At the DFT (r2SCAN) level, a (101) film of Sc2Sb (about 7 Å thick) shows an E_vac − EF of 2.5 eV.

According to hybrid DFT (HSE06), LaSb (110) (space group P4/mmm, #123) (14.6 Å thick film) (remark: doubtful) has an E_vac − EF of 3.5 eV.

At the DFT (r2SCAN) level, Cu4Pd5W (110) (space group P4/mmm, #123) (7.9 Å thick film) shows an E_vac − EF of 4.8 eV.

According to hybrid DFT (HSE06), the (001) surface of Hf6CuZn5 (space group Immm) (6.9 Å film) has an E_vac − EF of 4.5 eV.

At the PBEsol+SOC level, BFeTa (10-10) (space group P-62m, #189) (5.1 Å thick film) shows an E_vac − EF of 3.9 eV.

According to DFT (r2SCAN), Nb2Ti (001) (space group Cmcm, #63) (7.1 Å thick film) has an E_vac − EF of 4.7 eV.

According to rVV10, a sheet of InSb2Se (space group R3m) (1 layer) (remark: doubtful) has an E_vac − EF of 5.5 eV.

At the vdW-DF3-opt1 level, CHf2N2Nb (110) (space group I4mm, #107) (11.2 Å thick film) shows an E_vac − EF of 3.2 eV.

At the HISS level, AlCo2Zr2 (010) (space group Immm, #71) (7.8 Å thick film) shows an E_vac − EF of 3.8 eV.

According to vdW-DF-C09, AgAlCu2 (100) (space group Pmmn, #59) (12.9 Å thick film) has an E_vac − EF of 4.7 eV.

At the DFT (PBEsol) level, a neutral Mn-on-Te antisite defect (next to 2 Mn and 1 Ti) in a sheet of MnTe6Ti2 (27 atoms/cell) (remark: doubtful: a label or description may not fit the structure that was computed) shows an E_vac − EF of 4.7 eV.

At the DFT (PBEsol) level, AuZn (001) (space group P213, #198) (7.5 Å thick film) shows an E_vac − EF of 4.8 eV.

At the sX-LDA level, AgMg6Rh (100) (space group I4/mmm, #139) (9.1 Å thick film) shows an E_vac − EF of 4.0 eV.

At the DFT (r2SCAN) level, a neutral vacancy on the Se sublattice (next to 3 Mo) in a sheet of Mo2NbSe6 (27 atoms/cell) (remark: doubtful) shows an E_vac − EF of 5.5 eV.

At the DFT (PBEsol) level, AgPd2Sn2 (10-10) (space group P-3m1, #164) (11.8 Å thick film) shows an E_vac − EF of 4.6 eV.

At the DFT (PBEsol) level, CaLa5 (110) (space group P4/mmm, #123) (7.7 Å thick film) shows an E_vac − EF of 2.9 eV.

At the DFT (PBEsol) level, Ni3Se4Te2 (110) (space group C2/m, #12) (3.6 Å thick film) shows an E_vac − EF of 4.8 eV.

According to DFT (PBEsol), BiGa2Sn2 (100) (space group P4/mbm, #127) (8.5 Å thick film) has an E_vac − EF of 4.3 eV.

At the DFT (PBEsol) level, the (110) surface of Sc2AgGa (space group P4/mmm) (4.7 Å film) shows an E_vac − EF of 3.8 eV.

According to DFT (r2SCAN), ordered Ba2.5Ca0.5Mg2 (101) (space group P4/mmm, #123) (12.6 Å thick film) has an E_vac − EF of 2.7 eV.

At the hybrid DFT (HSE06) level, AuCuPtTi (100) (space group I-4m2, #119) (7.8 Å thick film) shows an E_vac − EF of 5.0 eV.

According to DFT (r2SCAN), ordered Mg0.75Zn0.25Ga (100) (space group Immm, #71) (4.5 Å thick film) has an E_vac − EF of 3.4 eV.

At the hybrid DFT (HSE06) level, Al3Ti2Zn (10-10) (space group P63/mmc, #194) (8.9 Å thick film) shows an E_vac − EF of 4.2 eV.

According to GAM, AgBaSb (100) (space group I41md, #109) (9.4 Å thick film) has an E_vac − EF of 3.0 eV.